Formula & Theory & Remark & Mean Born charge (In) [e] & Mean Born charge (O) [e] & Mean Born charge (Sn) [e] & Mean Born charge (Zn) [e] \\
\hline
In$_2$O$_3$-SnO$_2$-ZnO glass (molar ratio 35.1:37.8:27) & r2SCAN+rVV10 & a learned potential made the glass & 3.28 & -2.11 & 3.99 & 2.16 \\